[r2SCAN] Ba2Cu4SnSb3 in P-4m2, neutral V_{Sb} (5-fold site), supercell of 30 atoms: density of electronic states g(E) within roughly 0.4 eV on either side of the Fermi level = 0.360 states/eV per atom
[HISS] Mo3ReS6Se2 in Imm2: density of electronic states g(E) within roughly 0.4 eV on either side of the Fermi level = 0.174 states/eV per atom
[BEEF-vdW] Sr2Pd5P2 in P4/mmm, neutral V_{Sr} (12-fold site), supercell of 36 atoms: density of electronic states g(E) within roughly 0.4 eV on either side of the Fermi level = 0.461 states/eV per atom
[HSE06] V6Ge2P in P31m, neutral Ge vacancy, 27-atom cell: density of electronic states g(E) within roughly 0.4 eV on either side of the Fermi level = 0.487 states/eV per atom
[PBEsol] La2SbTe3 in P4/nmm, P substituting for Te (site 1 of 3), 4.17% P: density of electronic states g(E) within roughly 0.4 eV on either side of the Fermi level = 0.228 states/eV per atom
[HSE06] SrCo3Ge2 in P6/mmm, As_{Ge}, sublattice concentration 1/12: density of electronic states g(E) within roughly 0.4 eV on either side of the Fermi level = 0.334 states/eV per atom
[r2SCAN+SOC] Zr4TaN4 in I4/m, neutral Ta_{Zr}, supercell of 36 atoms: density of electronic states g(E) within roughly 0.4 eV on either side of the Fermi level = 0.298 states/eV per atom
[PBEsol] CoNi5S8 in I-4m2, neutral V_{S} (next to 4 Ni), supercell of 28 atoms: density of electronic states g(E) within roughly 0.4 eV on either side of the Fermi level = 0.539 states/eV per atom
[r2SCAN+SOC] Ta4N5 in I4/m, Pb substituting for Ta, 1 in 16: density of electronic states g(E) within roughly 0.4 eV on either side of the Fermi level = 0.197 states/eV per atom
[LDA] Zr3GeS2Se6 in P1: density of electronic states g(E) within roughly 0.4 eV on either side of the Fermi level = 0.349 states/eV per atom
[BEEF-vdW] body-centered cubic Ta, Hf_{Ta}, sublattice concentration 1/32: density of electronic states g(E) within roughly 0.4 eV on either side of the Fermi level = 1.364 states/eV per atom
[r2SCAN-L] Ba2Al3 in P-1: density of electronic states g(E) within roughly 0.4 eV on either side of the Fermi level = 0.591 states/eV per atom
[PBEsol+SOC] Co2PtPdSi2 in P4mm: density of electronic states g(E) within roughly 0.4 eV on either side of the Fermi level = 0.837 states/eV per atom
[r2SCAN] ω-WB2, Te_{B} (site 2 of 3), sublattice concentration 1/32: density of electronic states g(E) within roughly 0.4 eV on either side of the Fermi level = 0.291 states/eV per atom
[optB88-vdW] MgTiGa2 in P4/mmm, Sn_{Mg}, sublattice concentration 1/8: density of electronic states g(E) within roughly 0.4 eV on either side of the Fermi level = 0.452 states/eV per atom
[vdW-DF3-opt1] Nb4RhPt3 in P4/mmm, Zr_{Nb} (next to 4 Nb and 8 Pt), sublattice concentration 1/16: density of electronic states g(E) within roughly 0.4 eV on either side of the Fermi level = 0.723 states/eV per atom